DFT results

When the reaction MoO2Cl2 → MoO2Cl* + Cl* at a full inhibitor layer of (dimethylamino)trimethylsilane (bound by SiMe3(NMe2) + F* → C2H6N* + SiC3H9F; 2.5 per nm²) on a-HfO2 (F coverage: 6.7 nm⁻²) (1.19 nm² supercell) is calculated with rev-vdW-DF2//r2SCAN+rVV10 (remark: not checked against measurements; one patch of a glass that a learned potential made; the slab has a lower form), the reaction energy (from the separated reactants to the adsorbed products) is -0.83 eV.
When the reaction C2H2N3* + H2O → triazole + OH* at a full inhibitor layer of 1,2,4-triazole (bound by triazole + NH2* → C2H2N3* + NH3; 3.4 per nm²) on amorphous Si3N4 surface with 4.3 NH2 nm⁻² and 4.3 NH nm⁻² (1.16 nm² supercell) is calculated with HSE06-D3(BJ)//r2SCAN+rVV10 (remark: r2SCAN+rVV10 missed its lab check on layers' densities and losses; its edge-sharing tetrahedra may be unusually reactive; one patch of a glass that a learned potential made; the slab has a lower form), the reaction energy (from the separated reactants to the adsorbed products) is -1.23 eV, the reaction energy (from the separated reactants to the separated products) is -0.15 eV and the desorption energy of the gaseous product is 1.08 eV.
When the reaction Hf(NO3)4 → Hf(NO3)3* + NO3* on wurtzite-type CoO(0001) surface with a bridging OH coverage of 5.7 nm⁻² (model of the native oxide of Co) (1.40 nm² supercell) is calculated with HSE06-D3(BJ)//r2SCAN+rVV10 (remark: not checked against measurements), the reaction energy (from the separated reactants to the adsorbed products) is -3.17 eV.
When the reaction Ru(tmm)(CO)3 → Ru(tmm)(CO)2* + CO (Ru(tmm)(CO)3 = tricarbonyl(trimethylenemethane)ruthenium) on Cl/Si(100)-(2×1) at one Cl per dimer atom (1.18 nm² supercell) is calculated with r2SCAN+rVV10 (remark: not checked against measurements), the reaction energy (from the separated reactants to the adsorbed products) is 1.20 eV, the reaction energy (from the separated reactants to the separated products) is 1.34 eV and the desorption energy of the gaseous product is 0.14 eV.
We ran RPBE//r2SCAN+rVV10 on the reaction AlHMe2 → AlCH4* + CH2* + H* (in which further bonds part too; AlHMe2 = hydridodimethylaluminium) on bare Ru(0001) surface (1.01 nm² supercell) (remark: not checked against measurements) and found that its reaction energy (from the separated reactants to the adsorbed products) is -2.30 eV.
We ran optB88-vdW//r2SCAN+rVV10 on the reaction Cu(dmap)2 → C10H23CuN2O2* + H* (by C-H scission; Cu(dmap)2 = bis(1-dimethylamino-2-propoxo)copper) on bare Cu(111) surface (1.48 nm² supercell) (remark: not checked against measurements) and found that its reaction energy (from the separated reactants to the adsorbed products, with the surface annealed) is -2.04 eV.
We ran rev-vdW-DF2//r2SCAN+rVV10 on the reaction [C6H6N]* + Ru(cymene)(chd) → [C6H6N]Ru(cymene)* + chd (Ru(cymene)(chd) = (1,3-cyclohexadiene)(p-cymene)ruthenium) at a full inhibitor layer of aniline (bound by aniline → C6H6N* + ½ H2; 4.5 per nm²), less one molecule per cell, on clean (100) surface of TiN (1.78 nm² supercell) (remark: not checked against measurements) and found that its reaction energy (from the separated reactants to the separated products) is 2.04 eV.
We ran rev-vdW-DF2//r2SCAN+rVV10 on the reaction Si-H* + Ru(dmbd)(CO)3 → Si-Ru(CO)3(dmbd·H)* (Ru(dmbd)(CO)3 = tricarbonyl(2,3-dimethylbutadiene)ruthenium) on H-terminated Si0.5Ge0.5(100)-(2×1) (one H per dimer atom) (1.22 nm² supercell) (remark: not checked against measurements; one random arrangement of the alloy) and found that its reaction energy (from the separated reactants to the adsorbed products) is -0.22 eV.